Simulation summary

Formula; System; Functional; Remark; Turning-point distance for a collision energy of 300 eV [angstrom]; Turning-point distance for a collision energy of 1000 eV [angstrom]; Turning-point distance for a collision energy of 3000 eV [angstrom]
isolated neutral Fe–W diatomic system; b = 0 trajectory on the lowest electronic state found, as a function of relative translational energy; scalar-relativistic CCSD(T); not checked against measurements; 0.840; 0.637; 0.4625